Computed values

With HSE06, we obtain for MoGeSi (space group P-62m) an average DOS within approximately ±0.2 eV of the Fermi level of 0.458 states/eV per atom.